With PBEsol, we obtain for ordered KCuSe0.25S0.75 in No. 44 a mean electron mass of 0.11 m_e.